Calculated properties

crystal, space group, method, remark, mean electronic relative permittivity, long-wavelength refractive index (mean over directions)
NaLi2YP2, #164, GGA-PBEsol, doubtful, 10.90, 3.301